Relaxed structures from a DFT study of interstitial O near the interface of amorphous La2O3 on amorphous SiO2

They can include metastable forms and reference structures, such as a clean host or a free molecule. Learned potentials proposed many of the starting structures, and made any amorphous part.

A periodic cell (La36O125Si35, charge -2), relaxed in r2SCAN:
196
Lattice="11 0 0 0 11 0 0 0 26.0342" pbc="T T T"
Si 1.353 3.88 0.06
La 4.878 10.422 0.106
O 5.692 8.065 0.24
O 0.93 8.173 0.362
La 1.313 0.862 0.492
O 7.387 10.807 0.552
O 9.952 0.401 0.81
La 8.695 2.966 0.792
O 2.708 3.318 0.83
O 0.095 3.29 0.888
La 10.313 6.396 0.932
O 2.986 10.453 1.101
La 2.811 6.979 1.405
O 6.117 3.216 1.51
O 8.771 4.926 2.197
La 7.236 8.919 2.444
O 5.365 10.505 2.429
O 9.488 8.178 2.527
O 0.916 6.051 2.589
O 8.601 2.002 2.84
La 6.447 5.26 2.8
O 1.267 0.914 2.907
O 4.083 5.642 2.901
La 10.045 0.003 3.31
La 2.672 3.743 3.374
O 2.789 8.257 3.376
La 6.361 1.462 3.456
La 3.095 10.608 3.523
O 4.056 2.098 4.026
O 6.391 7.42 3.986
La 0.155 7.488 4.241
La 9.57 3.842 4.303
O 7.891 10.216 4.287
O 6.946 3.976 4.537
O 0.948 3.586 4.931
O 0.312 9.744 4.868
La 4.014 7.073 4.957
O 10.065 1.568 5.055
O 3.558 4.82 5.563
O 9.954 5.771 5.616
O 6.334 1.365 5.767
La 1.161 1.444 5.947
O 1.81 7.275 6.037
La 7.443 8.512 6.047
O 2.924 10.696 5.994
La 5.327 3.427 6.222
La 8.479 0.987 6.582
La 1.433 5.068 6.826
O 5.273 8.157 6.786
La 1.291 9.316 7.091
O 8.782 3.109 7.521
O 7.372 10.233 7.612
O 10.63 0.07 7.674
O 8.951 7.92 7.712
La 4.876 10.525 7.69
O 1.443 2.774 7.813
La 8.784 5.593 7.843
O 6.282 4.864 7.993
O 4.985 1.987 8.268
O 10.908 5.266 8.64
O 2.822 9.748 8.639
O 2.928 5.402 8.789
La 4.894 6.815 9.021
La 9.314 9.736 9.199
La 7.003 2.904 9.275
La 10.53 2.889 9.362
La 3.169 2.986 9.441
O 5.276 9.269 9.737
O 8.779 1.291 9.99
O 8.641 4.367 10.094
O 0.124 8.468 10.43
La 1.216 6.193 10.49
O 6.546 6.643 10.741
O 1.183 3.714 10.785
O 2.676 1.2 10.855
La 3.01 9.85 10.874
O 3.524 7.303 10.958
O 8.556 9.748 11.42
O 6.445 2.504 11.556
O 4.061 3.852 11.584
La 6.434 8.738 11.644
La 8.079 5.313 12.118
La 8.409 1.04 12.235
Si 5.326 3.269 12.444
O 5.007 10.609 12.407
O 10.435 6.008 12.533
La 1.939 2.514 12.639
La 10.453 8.583 12.666
O 10.833 1.476 12.875
La 3.893 6.123 12.899
O 1.582 6.968 12.893
O 1.618 9.933 12.949
O 8.658 3.248 13.235
O 5.913 4.562 13.192
O 4.613 2.114 13.424
O 8.188 7.588 13.367
O 1.924 4.652 13.558
Si 4.825 0.509 13.707
Si 0.632 5.702 13.724
O 5.654 7.634 13.825
O 9.58 10.595 14.041
Si 10.572 0.814 14.354
Si 2.072 10.277 14.439
O 3.489 0.085 14.53
O 6.189 0.402 14.634
O 10.591 4.54 14.557
Si 7.094 7.699 14.557
Si 9.389 3.496 14.654
O 0.982 0.339 15.066
O 9.899 2.036 15.24
O 0.712 6.661 15.183
O 2.221 8.916 15.321
O 7.274 9.104 15.38
O 3.406 6.454 15.46
O 8.181 4.036 15.668
O 7.379 6.568 15.697
Si 2.015 7.375 15.765
Si 6.713 10.506 15.888
O 5.556 4.804 16.172
Si 7.178 5.108 16.323
Si 4.162 5.496 16.584
O 7.843 0.306 16.737
O 5.44 10.276 16.879
O 3.06 4.377 16.983
O 2.02 7.437 17.406
O 0.95 2.914 17.758
O 4.436 6.48 17.847
O 7.529 5.127 17.937
Si 8.295 1.125 18.039
O 9.9 1.327 18.131
O 7.549 2.555 18.158
Si 2.354 3.579 18.184
Si 3.289 7.493 18.405
Si 5.176 9.921 18.421
O 3.394 2.419 18.619
O 3.894 8.969 18.557
Si 10.732 2.564 18.764
O 9.717 3.826 18.917
Si 8.092 3.922 18.851
O 6.517 9.201 19.035
O 4.84 0.28 19.247
O 7.88 0.373 19.406
O 1.95 4.553 19.429
Si 3.756 1.345 19.764
O 2.854 6.976 19.856
Si 7.588 9.928 20.016
O 2.419 0.564 20.242
O 0.342 2.189 20.233
O 9.024 9.2 20.25
O 7.566 4.032 20.384
Si 2.515 5.566 20.549
O 4.383 2.197 20.996
Si 1.093 1.016 21.073
O 3.862 4.863 21.102
O 0.301 8.2 21.228
O 0.045 10.796 21.151
Si 10.24 9.414 21.327
O 6.794 10.113 21.405
O 1.494 5.945 21.763
Si 4.385 3.554 21.873
Si 7.439 3.795 21.971
Si 1.318 7.492 22.279
O 2.83 8.13 22.261
O 5.87 3.852 22.392
O 1.63 1.528 22.514
O 8.006 2.34 22.453
O 8.162 4.977 22.781
O 9.531 9.436 22.767
Si 6.285 10.083 22.905
O 4.732 9.691 23.115
O 3.469 3.34 23.19
Si 3.846 8.373 23.476
O 6.372 0.549 23.575
O 7.154 9.014 23.746
Si 2.444 2.176 23.768
O 4.873 7.178 23.802
O 0.803 7.761 23.782
Si 7.564 1.639 23.865
Si 8.74 8.693 23.941
O 8.984 7.117 23.957
Si 8.313 5.657 24.246
O 8.8 0.822 24.543
O 1.34 2.96 24.677
O 3.369 1.315 24.772
O 0.944 10.325 24.756
O 7.005 2.711 24.895
O 6.862 5.948 24.944
O 3.025 8.658 24.855
Si 1.317 8.813 24.984
O 9.209 4.885 25.29
Si 5.512 6.799 25.279
O 9.168 9.281 25.379
La 4.862 3.445 25.727
O 1.377 5.452 25.898
Si 8.826 10.814 25.871
O 4.546 5.73 25.997

A periodic cell (La36O125Si35, charge -2), relaxed in r2SCAN:
196
Lattice="11 0 0 0 11 0 0 0 26.0342" pbc="T T T"
Si 1.337 3.886 0.07
La 4.852 10.44 0.086
O 5.67 8.08 0.236
O 0.923 8.19 0.311
La 1.287 0.851 0.484
O 7.354 10.843 0.528
O 9.919 0.425 0.808
La 8.677 2.988 0.78
O 2.701 3.343 0.838
O 0.085 3.27 0.888
La 10.294 6.449 0.918
O 2.965 10.43 1.098
La 2.785 7.027 1.401
O 6.107 3.284 1.513
O 8.771 4.979 2.177
La 7.227 8.982 2.445
O 5.352 10.546 2.418
O 9.492 8.26 2.547
O 0.885 6.1 2.581
O 8.583 2.051 2.834
La 6.465 5.323 2.806
O 1.231 0.893 2.896
O 4.094 5.714 2.89
La 10.016 0.05 3.321
La 2.717 3.798 3.367
O 2.736 8.292 3.395
La 6.331 1.524 3.451
La 3.099 10.655 3.513
O 4.006 2.068 3.934
O 6.401 7.478 3.983
La 9.622 3.928 4.246
La 0.185 7.559 4.25
O 7.86 10.284 4.297
O 6.98 4.06 4.552
O 0.99 3.654 4.915
O 0.254 9.804 4.94
La 4.039 7.154 4.954
O 10.05 1.666 5.051
O 3.641 4.883 5.569
O 9.951 5.841 5.6
O 6.3 1.477 5.751
La 1.16 1.476 5.91
La 7.495 8.561 6.05
O 2.911 10.732 6.024
O 1.838 7.335 6.074
La 5.435 3.575 6.312
La 8.431 1.104 6.554
O 5.314 8.249 6.747
La 1.518 5.101 6.828
La 1.303 9.367 7.135
O 8.713 3.187 7.596
O 7.405 10.311 7.561
O 10.662 0.27 7.71
La 4.918 10.535 7.72
O 1.512 2.801 7.771
La 8.854 5.686 7.848
O 9.017 8.018 7.774
O 6.342 5.051 8.044
O 5.102 2.083 8.33
O 10.968 5.277 8.607
O 2.922 9.656 8.642
O 2.994 5.37 8.822
La 4.865 6.903 9.074
La 9.328 9.907 9.203
La 10.568 2.861 9.259
La 3.192 2.923 9.447
La 7.044 3.079 9.412
O 5.464 9.165 9.662
O 8.827 1.395 10.021
O 8.638 4.58 10.183
La 1.273 6.106 10.52
O 0.253 8.896 10.479
O 1.155 3.714 10.727
O 2.523 1.222 10.857
La 2.636 9.879 10.902
O 3.299 7.377 11.034
O 6.14 6.617 11.121
O 8.518 9.83 11.414
O 6.47 2.343 11.645
O 4.155 3.791 11.582
La 6.357 8.888 11.7
La 8.514 1.154 12.306
La 8.18 5.399 12.314
O 10.716 6.393 12.396
O 4.729 10.553 12.38
Si 5.366 3.163 12.491
La 1.904 2.747 12.661
La 10.285 8.8 12.674
La 4.251 6.132 12.761
O 0.06 1.292 12.946
O 1.925 5.355 12.936
O 8.921 3.303 13.131
O 1.574 9.617 13.131
O 6.003 4.441 13.232
O 8.141 7.719 13.365
O 4.57 2.068 13.466
Si 4.699 0.441 13.7
Si 0.383 5.557 13.74
O 5.639 7.759 13.917
O 9.482 10.694 14.095
O 0.391 3.892 14.19
Si 10.612 0.805 14.449
O 9.745 5.386 14.38
O 6.117 0.223 14.533
O 3.369 0.103 14.569
Si 9.647 3.672 14.578
Si 7.097 7.734 14.612
Si 2.049 10.14 14.568
O 0.912 6.703 14.902
O 0.879 0.074 15.235
O 9.989 2.107 15.221
O 3.522 6.273 15.392
O 2.455 8.808 15.428
O 7.329 9.067 15.534
O 8.262 3.896 15.645
O 7.35 6.476 15.602
Si 2.177 7.242 15.709
Si 6.7 10.497 15.874
O 5.651 4.642 16.17
Si 7.28 5.004 16.257
O 7.795 0.415 16.639
Si 4.264 5.344 16.557
O 5.441 10.31 16.889
O 3.133 4.243 16.952
O 2.074 7.186 17.344
O 0.973 2.851 17.727
O 4.506 6.348 17.816
O 7.625 5.13 17.878
Si 8.271 1.142 17.987
O 9.881 1.309 18.106
O 7.545 2.567 18.209
Si 2.381 3.5 18.165
Si 3.343 7.357 18.345
O 3.9 8.857 18.429
Si 5.16 9.85 18.399
O 3.389 2.334 18.651
Si 10.744 2.527 18.732
Si 8.14 3.942 18.834
O 9.764 3.81 18.893
O 6.491 9.122 19.028
O 4.79 0.159 19.287
O 7.838 0.308 19.3
O 1.962 4.518 19.372
Si 3.74 1.258 19.797
O 2.914 6.911 19.821
Si 7.575 9.888 19.968
O 0.353 2.156 20.205
O 9.021 9.182 20.22
O 2.398 0.497 20.285
O 7.63 4.101 20.372
Si 2.518 5.515 20.512
O 4.386 2.114 21.019
Si 1.073 0.996 21.086
O 3.835 4.78 21.084
O 0.304 8.2 21.187
O 0.005 10.796 21.177
Si 10.223 9.396 21.309
O 6.813 10.113 21.37
O 1.492 5.936 21.709
Si 4.391 3.492 21.862
Si 7.455 3.828 21.947
Si 1.325 7.484 22.229
O 2.839 8.118 22.211
O 5.879 3.837 22.336
O 8.033 2.382 22.444
O 1.611 1.54 22.517
O 9.512 9.389 22.748
O 8.13 5.017 22.792
Si 6.279 10.111 22.861
O 4.723 9.717 23.051
O 3.501 3.299 23.203
Si 3.848 8.396 23.426
O 6.367 0.584 23.513
O 0.811 7.76 23.733
O 7.13 9.054 23.739
Si 7.554 1.67 23.839
Si 2.438 2.166 23.776
O 4.886 7.215 23.777
Si 8.707 8.708 23.946
O 8.936 7.132 24.021
Si 8.271 5.664 24.269
O 8.783 0.849 24.529
O 1.347 2.974 24.68
O 0.92 10.336 24.719
O 3.342 1.293 24.79
O 3.019 8.692 24.799
O 6.977 2.725 24.879
Si 1.311 8.825 24.93
O 6.813 5.927 24.969
O 9.184 4.892 25.299
Si 5.476 6.82 25.269
O 9.146 9.314 25.373
La 4.849 3.49 25.729
O 1.337 5.46 25.914
Si 8.799 10.846 25.858
O 4.469 5.771 25.957

A periodic cell (La36O125Si35), relaxed in r2SCAN:
196
Lattice="11 0 0 0 11 0 0 0 26.0342" pbc="T T T"
Si 1.369 3.895 0.025
O 4.6 5.761 0.012
La 4.875 10.446 0.08
O 5.741 8.097 0.254
O 0.95 8.206 0.374
La 1.331 0.882 0.478
O 7.402 10.84 0.569
La 8.716 2.988 0.74
O 9.969 0.435 0.799
O 2.733 3.348 0.793
O 0.121 3.31 0.875
La 10.328 6.429 0.868
O 2.993 10.461 1.115
La 2.819 7.003 1.372
O 6.105 3.244 1.494
O 8.768 4.975 2.146
La 7.241 8.959 2.423
O 5.364 10.536 2.43
O 9.506 8.272 2.526
O 0.911 6.071 2.553
La 6.435 5.305 2.739
O 8.589 2.042 2.81
O 1.296 0.965 2.926
O 4.08 5.682 2.908
La 10.041 0.033 3.261
La 2.654 3.777 3.295
La 6.338 1.518 3.371
O 2.742 8.276 3.369
La 3.098 10.612 3.504
O 4.056 2.188 4.049
O 6.384 7.469 3.982
La 9.577 3.895 4.192
La 0.187 7.564 4.159
O 7.914 10.257 4.32
O 6.931 4.042 4.51
O 0.929 3.628 4.849
O 0.366 9.83 4.832
La 4.002 7.097 4.931
O 10.063 1.623 5.001
O 3.507 4.868 5.558
O 9.968 5.8 5.588
O 6.287 1.406 5.708
La 1.162 1.472 5.822
O 1.783 7.322 6.021
La 7.412 8.536 6.017
O 2.943 10.725 6.046
La 5.267 3.439 6.119
La 8.418 1.011 6.436
La 1.365 5.104 6.698
O 5.261 8.169 6.795
La 1.264 9.358 7.049
O 8.712 3.118 7.515
O 10.583 0.146 7.647
O 7.337 10.293 7.588
O 1.419 2.801 7.733
La 8.734 5.613 7.716
O 8.893 7.943 7.749
La 4.828 10.502 7.686
O 6.205 4.943 8.013
O 4.935 1.996 8.245
O 10.848 5.254 8.56
O 2.847 9.519 8.621
O 2.857 5.437 8.779
La 4.778 6.846 8.988
La 9.253 9.852 9.111
La 6.948 2.948 9.182
La 10.502 2.881 9.212
La 3.126 2.999 9.331
O 5.266 9.118 9.738
O 8.808 1.358 9.985
O 8.498 4.482 10.057
La 1.153 6.15 10.324
O 0.206 8.793 10.462
O 1.146 3.756 10.739
O 2.518 1.192 10.778
La 2.672 9.775 10.849
O 6.032 6.545 11.094
O 3.154 7.288 11.157
O 8.409 9.836 11.364
O 6.445 2.47 11.524
O 4.062 3.796 11.524
La 6.295 8.837 11.672
O 10.248 6.061 11.93
La 7.879 5.302 12.056
La 8.412 1.15 12.177
Si 5.285 3.169 12.404
O 4.734 10.491 12.428
La 1.949 2.534 12.513
La 10.197 8.829 12.569
La 4.192 6.103 12.819
O 10.924 1.463 12.962
O 0.107 6.585 12.993
O 1.498 9.704 13.087
O 8.707 3.326 13.236
O 5.871 4.42 13.234
O 4.541 2.032 13.348
O 8.186 7.556 13.345
O 2.037 4.859 13.529
Si 4.676 0.435 13.708
O 5.679 7.663 13.893
O 9.427 10.696 13.979
Si 0.728 5.517 14.145
Si 10.525 0.792 14.398
O 3.294 0.176 14.526
Si 1.982 10.205 14.526
O 6.057 0.301 14.598
O 10.604 4.498 14.645
Si 7.138 7.717 14.58
Si 9.339 3.461 14.697
O 0.803 0.134 15.188
O 9.876 2.034 15.271
O 1.004 6.641 15.288
O 2.383 8.905 15.424
O 7.359 9.132 15.366
O 3.608 6.475 15.55
O 8.213 4.058 15.703
O 7.433 6.58 15.71
Si 2.273 7.395 15.929
Si 6.68 10.489 15.876
O 5.649 4.772 16.259
Si 7.245 5.144 16.398
O 7.757 0.377 16.709
Si 4.272 5.471 16.695
O 5.426 10.163 16.858
O 3.107 4.392 17.022
O 2.172 7.417 17.537
O 0.999 2.913 17.741
Si 8.297 1.155 18.017
O 7.652 5.178 17.98
O 4.551 6.422 17.982
O 9.911 1.34 18.055
O 7.582 2.601 18.16
Si 2.385 3.587 18.225
Si 5.247 9.905 18.438
Si 3.429 7.451 18.564
O 3.436 2.451 18.68
Si 10.775 2.53 18.741
O 4.004 8.931 18.7
O 9.782 3.804 18.94
Si 8.162 3.936 18.886
O 6.617 9.219 19.007
O 4.915 0.304 19.185
O 7.937 0.397 19.394
O 1.935 4.574 19.442
Si 3.827 1.331 19.775
O 2.939 6.933 19.982
Si 7.655 9.952 20.016
O 2.502 0.526 20.239
O 0.401 2.116 20.188
O 9.081 9.215 20.256
O 7.612 4.048 20.399
Si 2.527 5.514 20.615
O 4.475 2.13 21.03
Si 1.164 0.971 21.057
O 3.864 4.764 21.108
O 0.135 10.744 21.157
O 0.316 8.143 21.253
Si 10.291 9.39 21.342
O 6.826 10.131 21.387
O 1.522 5.905 21.833
Si 4.44 3.494 21.893
Si 7.48 3.809 21.983
Si 1.337 7.465 22.317
O 2.839 8.123 22.293
O 5.911 3.856 22.407
O 1.683 1.518 22.492
O 8.049 2.354 22.456
O 8.19 5.006 22.78
O 9.572 9.442 22.778
Si 6.311 10.091 22.888
O 4.76 9.691 23.106
O 3.536 3.288 23.221
Si 3.871 8.38 23.488
O 6.391 0.557 23.562
O 7.183 9.025 23.731
Si 2.471 2.147 23.768
O 4.896 7.187 23.832
O 0.821 7.764 23.815
Si 7.584 1.645 23.854
Si 8.766 8.71 23.946
O 9.017 7.135 23.992
Si 8.34 5.674 24.245
O 8.814 0.834 24.544
O 1.362 2.953 24.656
O 3.37 1.281 24.794
O 0.963 10.346 24.757
O 7.022 2.717 24.888
O 3.053 8.683 24.871
O 6.895 5.956 24.961
Si 1.341 8.837 24.989
O 9.246 4.886 25.272
Si 5.555 6.824 25.3
O 9.175 9.3 25.392
La 4.884 3.482 25.675
O 1.391 5.47 25.866
Si 8.837 10.835 25.872

A periodic cell (La36O125Si35), relaxed in r2SCAN:
196
Lattice="11 0 0 0 11 0 0 0 26.0342" pbc="T T T"
Si 1.353 3.89 0.053
La 4.874 10.435 0.086
O 5.714 8.083 0.266
O 0.939 8.187 0.348
La 1.322 0.869 0.476
O 7.397 10.826 0.574
O 9.962 0.427 0.809
La 8.701 2.98 0.754
O 2.72 3.345 0.815
O 0.105 3.305 0.902
La 10.318 6.426 0.882
O 2.985 10.445 1.106
La 2.809 7 1.377
O 6.106 3.242 1.513
O 8.761 4.975 2.159
La 7.242 8.953 2.433
O 5.361 10.533 2.435
O 9.51 8.279 2.547
O 0.9 6.072 2.567
O 8.598 2.039 2.826
La 6.444 5.29 2.772
O 1.296 0.973 2.922
O 4.087 5.685 2.915
La 10.041 0.043 3.283
La 2.676 3.775 3.314
La 6.35 1.495 3.413
O 2.733 8.268 3.377
La 3.088 10.608 3.504
O 6.39 7.47 4.006
O 4.082 2.197 4.061
La 9.612 3.895 4.191
La 0.203 7.571 4.175
O 7.901 10.271 4.315
O 6.965 4.03 4.542
O 0.401 9.851 4.835
O 0.957 3.619 4.876
La 4.012 7.104 4.942
O 10.061 1.632 5.039
O 3.53 4.878 5.581
O 10.027 5.793 5.587
O 6.282 1.376 5.759
La 1.17 1.482 5.841
O 1.811 7.331 6.044
La 7.395 8.578 6.031
O 2.985 10.737 6.01
La 5.295 3.453 6.146
La 8.43 1.038 6.508
La 1.385 5.12 6.731
O 5.243 8.197 6.831
La 1.312 9.387 7.041
O 8.692 3.152 7.545
O 10.595 0.096 7.644
O 7.353 10.302 7.637
La 8.746 5.644 7.696
O 8.896 7.962 7.721
La 4.85 10.574 7.678
O 1.412 2.805 7.763
O 6.187 4.974 8.004
O 4.978 2.038 8.281
O 10.869 5.296 8.593
O 2.814 9.795 8.654
O 2.876 5.466 8.823
La 4.819 6.851 9.005
La 9.3 9.818 9.126
La 10.502 2.94 9.239
La 6.959 3.014 9.239
La 3.136 3.015 9.357
O 5.219 9.178 9.795
O 8.84 1.356 9.935
O 8.456 4.678 9.984
La 1.173 6.168 10.404
O 0.153 8.596 10.516
O 1.171 3.752 10.712
O 2.599 1.256 10.878
La 2.836 9.841 10.881
O 6.14 6.615 11.098
O 3.211 7.317 11.117
O 8.526 9.851 11.414
O 4.212 3.823 11.501
O 6.591 2.459 11.593
La 6.373 8.893 11.682
La 8.046 5.386 12.052
La 8.587 1.146 12.161
O 9.612 3.464 12.256
Si 5.415 3.202 12.417
O 4.811 10.557 12.432
La 1.971 2.622 12.548
O 10.703 6.326 12.654
La 10.305 8.787 12.659
La 4.271 6.123 12.76
O 0.109 1.338 13.078
O 1.594 9.665 13.099
O 6.026 4.476 13.201
O 1.974 5.073 13.215
O 4.634 2.107 13.385
O 8.207 7.619 13.353
O 8.744 3.361 13.453
Si 4.736 0.499 13.715
Si 0.61 5.673 13.823
O 5.7 7.703 13.897
O 9.459 10.718 14.084
O 3.327 0.248 14.496
Si 10.633 0.726 14.5
Si 2.089 10.179 14.533
O 6.102 0.316 14.613
Si 7.155 7.737 14.589
O 10.78 4.542 14.692
Si 9.571 3.505 14.909
O 0.993 6.862 14.92
O 0.87 10.983 15.286
O 10.085 2.049 15.365
O 3.566 6.334 15.427
O 2.622 8.887 15.379
O 7.364 9.119 15.432
O 7.471 6.545 15.668
O 8.34 4.054 15.797
Si 2.285 7.362 15.75
Si 6.715 10.512 15.894
O 5.684 4.737 16.211
Si 7.27 5.136 16.401
Si 4.266 5.397 16.609
O 7.813 0.409 16.691
O 5.466 10.246 16.893
O 3.138 4.287 16.966
O 2.117 7.312 17.364
O 0.974 2.893 17.738
O 4.507 6.39 17.868
Si 8.284 1.151 18.043
O 7.623 5.182 17.994
O 9.894 1.334 18.131
O 7.571 2.6 18.189
Si 2.391 3.529 18.188
Si 3.36 7.413 18.416
Si 5.202 9.876 18.435
O 3.934 8.898 18.527
O 3.407 2.365 18.645
Si 10.764 2.545 18.77
O 9.771 3.826 18.93
Si 8.149 3.943 18.902
O 6.541 9.157 19.046
O 4.848 0.223 19.263
O 7.857 0.353 19.371
O 1.973 4.54 19.393
Si 3.774 1.292 19.796
O 2.886 6.934 19.857
Si 7.605 9.912 20.017
O 0.392 2.164 20.222
O 9.048 9.203 20.246
O 2.441 0.511 20.274
O 7.61 4.058 20.416
Si 2.522 5.527 20.55
O 4.41 2.15 21.018
Si 1.115 0.989 21.089
O 3.86 4.809 21.095
O 0.326 8.192 21.222
O 0.049 10.791 21.169
Si 10.258 9.4 21.333
O 6.818 10.115 21.405
O 1.497 5.923 21.751
Si 4.4 3.517 21.881
Si 7.453 3.805 21.998
Si 1.336 7.474 22.272
O 2.858 8.089 22.259
O 5.88 3.843 22.397
O 1.643 1.521 22.523
O 8.025 2.35 22.465
O 8.155 5 22.804
O 9.545 9.411 22.772
Si 6.299 10.08 22.902
O 4.746 9.682 23.107
O 3.49 3.32 23.206
Si 3.868 8.36 23.473
O 6.378 0.548 23.574
Si 2.451 2.167 23.778
O 4.904 7.179 23.826
O 0.821 7.759 23.774
O 7.166 9.018 23.755
Si 7.568 1.639 23.864
O 8.998 7.122 24.018
Si 8.75 8.697 23.958
Si 8.32 5.661 24.27
O 8.803 0.831 24.552
O 1.342 2.956 24.681
O 0.958 10.334 24.747
O 3.368 1.307 24.793
O 3.041 8.661 24.849
O 7.005 2.711 24.897
O 6.879 5.941 24.997
Si 1.332 8.821 24.966
O 9.235 4.872 25.287
Si 5.534 6.812 25.307
O 9.175 9.296 25.394
La 4.871 3.472 25.699
O 1.373 5.465 25.888
Si 8.832 10.828 25.879
O 4.56 5.753 26.032

A periodic cell (La36O125Si35), relaxed in r2SCAN:
196
Lattice="11 0 0 0 11 0 0 0 26.0342" pbc="T T T"
Si 1.354 3.891 0.052
La 4.874 10.435 0.085
O 5.715 8.083 0.265
O 0.939 8.187 0.348
La 1.323 0.869 0.475
O 7.398 10.826 0.573
O 9.962 0.427 0.808
La 8.701 2.98 0.753
O 2.721 3.345 0.814
O 0.106 3.305 0.902
La 10.319 6.426 0.881
O 2.986 10.445 1.105
La 2.81 7 1.376
O 6.107 3.242 1.512
O 8.762 4.976 2.158
La 7.243 8.953 2.431
O 5.362 10.533 2.434
O 9.511 8.279 2.546
O 0.901 6.072 2.567
O 8.598 2.039 2.825
La 6.445 5.291 2.771
O 1.296 0.973 2.921
O 4.088 5.685 2.915
La 10.042 0.044 3.282
La 2.677 3.776 3.313
La 6.351 1.496 3.412
O 2.733 8.269 3.377
La 3.089 10.608 3.503
O 6.39 7.47 4.005
O 4.083 2.198 4.06
La 9.613 3.895 4.19
La 0.204 7.572 4.174
O 7.901 10.271 4.314
O 6.965 4.03 4.542
O 0.401 9.851 4.835
O 0.958 3.62 4.875
La 4.013 7.104 4.942
O 10.062 1.633 5.038
O 3.53 4.878 5.581
O 10.028 5.793 5.586
O 6.282 1.376 5.758
La 1.171 1.482 5.84
O 1.812 7.332 6.044
La 7.396 8.579 6.03
O 2.985 10.737 6.009
La 5.296 3.453 6.145
La 8.431 1.038 6.507
La 1.386 5.12 6.73
O 5.244 8.198 6.83
La 1.313 9.388 7.041
O 8.692 3.153 7.545
O 10.596 0.097 7.643
O 7.354 10.302 7.636
La 8.747 5.644 7.695
O 8.897 7.963 7.719
La 4.851 10.574 7.677
O 1.413 2.805 7.762
O 6.187 4.975 8.004
O 4.978 2.039 8.28
O 10.869 5.297 8.592
O 2.814 9.797 8.654
O 2.877 5.466 8.823
La 4.82 6.851 9.004
La 9.3 9.818 9.125
La 10.503 2.94 9.238
La 6.96 3.016 9.239
La 3.137 3.016 9.357
O 5.22 9.178 9.794
O 8.84 1.357 9.935
O 8.457 4.68 9.983
La 1.174 6.169 10.403
O 0.153 8.596 10.515
O 1.171 3.753 10.712
O 2.6 1.257 10.878
La 2.837 9.842 10.88
O 6.14 6.616 11.098
O 3.211 7.318 11.117
O 8.527 9.852 11.412
O 4.212 3.823 11.501
O 6.591 2.46 11.592
La 6.374 8.894 11.681
La 8.047 5.387 12.052
La 8.587 1.147 12.161
O 9.613 3.465 12.255
Si 5.416 3.203 12.417
O 4.812 10.558 12.431
La 1.97 2.622 12.548
O 10.703 6.327 12.654
La 10.306 8.787 12.659
La 4.272 6.124 12.759
O 0.109 1.338 13.076
O 1.595 9.665 13.098
O 6.027 4.477 13.2
O 1.974 5.074 13.215
O 4.635 2.107 13.386
O 8.207 7.621 13.352
O 8.744 3.362 13.452
Si 4.737 0.5 13.714
Si 0.61 5.673 13.823
O 5.7 7.704 13.896
O 9.459 10.718 14.084
O 3.328 0.248 14.495
Si 10.634 0.726 14.499
Si 2.09 10.179 14.532
O 6.103 0.316 14.612
Si 7.155 7.737 14.589
O 10.779 4.543 14.692
Si 9.571 3.505 14.908
O 0.993 6.863 14.92
O 0.871 10.983 15.285
O 10.086 2.05 15.364
O 3.566 6.334 15.426
O 2.622 8.887 15.379
O 7.363 9.119 15.433
O 7.471 6.544 15.665
Si 2.285 7.362 15.75
O 8.339 4.053 15.797
Si 6.715 10.512 15.894
O 5.684 4.737 16.21
Si 7.27 5.135 16.399
Si 4.266 5.397 16.609
O 7.812 0.409 16.691
O 5.464 10.248 16.892
O 3.138 4.287 16.965
O 2.117 7.313 17.363
O 0.974 2.892 17.738
O 4.507 6.389 17.868
Si 8.283 1.151 18.043
O 7.623 5.182 17.992
O 9.894 1.335 18.131
O 7.571 2.6 18.19
Si 2.391 3.529 18.187
Si 3.36 7.413 18.416
Si 5.202 9.876 18.434
O 3.935 8.898 18.526
O 3.407 2.365 18.645
Si 10.764 2.545 18.77
O 9.772 3.826 18.93
Si 8.149 3.944 18.902
O 6.542 9.158 19.042
O 4.848 0.223 19.263
O 7.857 0.354 19.372
O 1.973 4.54 19.393
Si 3.775 1.292 19.795
O 2.885 6.934 19.857
Si 7.606 9.912 20.015
O 0.391 2.164 20.222
O 9.049 9.203 20.244
O 2.441 0.512 20.274
O 7.61 4.06 20.416
Si 2.522 5.527 20.55
O 4.41 2.151 21.018
Si 1.115 0.989 21.088
O 3.86 4.809 21.094
O 0.326 8.192 21.221
O 0.049 10.791 21.168
Si 10.258 9.4 21.332
O 6.818 10.111 21.404
O 1.498 5.923 21.751
Si 4.401 3.517 21.88
Si 7.454 3.806 21.997
Si 1.337 7.474 22.271
O 2.858 8.089 22.259
O 5.88 3.844 22.397
O 1.644 1.522 22.522
O 8.026 2.351 22.463
O 8.156 5 22.803
O 9.545 9.411 22.771
Si 6.299 10.079 22.901
O 4.747 9.682 23.107
O 3.49 3.32 23.205
Si 3.868 8.36 23.473
O 6.38 0.547 23.571
Si 2.452 2.167 23.777
O 4.904 7.178 23.826
O 0.821 7.76 23.773
O 7.166 9.018 23.755
Si 7.569 1.639 23.863
O 8.999 7.122 24.018
Si 8.75 8.697 23.957
Si 8.321 5.661 24.269
O 8.804 0.831 24.551
O 1.343 2.956 24.68
O 0.959 10.334 24.747
O 3.369 1.307 24.792
O 3.041 8.661 24.849
O 7.006 2.71 24.896
O 6.88 5.941 24.996
Si 1.332 8.821 24.965
O 9.235 4.872 25.286
Si 5.535 6.812 25.306
O 9.176 9.296 25.393
La 4.872 3.472 25.698
O 1.374 5.465 25.888
Si 8.833 10.828 25.878
O 4.561 5.753 26.031
